With transition-state theory on r²SCAN+rVV10, we obtain for the reaction Mo(NtBu)2(NMe2)2 → Mo(NtBu)2(NMe2)* + NMe2* (Mo(NtBu)2(NMe2)2 = bis(tert-butylimido)bis(dimethylamido)molybdenum) at a full inhibitor layer of 3-hexyne (bound by hexyne → C6H9* + ½ H2; 3.4 per nm²), less one molecule per cell, on bare W(110) surface (1.48 nm² surface unit cell, gas-phase pressure of 10 Pa) (remark: not checked against measurements; a higher saddle may lie on the way; the inhibitors move aside, over an unknown barrier; with estimated vibrations) an Arrhenius E_a of the reaction from the adsorbed state at 250 °C of 3.93 eV, a base-10 logarithm of the Arrhenius A factor for reaction from the adsorbed precursor state in s⁻¹ at 250 °C of 9.3, a log10 of the surface reaction rate constant relative to the adsorbed state, k in s⁻¹, T = 250 °C of -28.6 and a log10 of the reactive sticking coefficient at 250 °C of -40.3.

With transition-state theory on optB88-vdW//r²SCAN+rVV10, we obtain for the reaction [CH3S]* + Ru(tmm)(CO)3 → [CH3S]Ru(tmm)(CO)2* + CO (Ru(tmm)(CO)3 = tricarbonyl(trimethylenemethane)ruthenium) at a full inhibitor layer of methanethiol (bound by MeSH → CH3S* + ½ H2; 6.1 per nm²) on bare Cu(111) surface (1.48 nm² surface unit cell, gas-phase pressure of 10 Pa) (remark: not checked against measurements; an unconfirmed saddle; with estimated vibrations) an Arrhenius E_a of the reaction from the adsorbed state at 250 °C of 1.87 eV, a log10 of the surface reaction rate constant relative to the adsorbed state, k in s⁻¹, T = 250 °C of -5.0, a log10 of the back-reaction rate constant in s⁻¹ at 250 °C of 7.5 and a log10 of the reactive sticking coefficient at 250 °C of -17.1.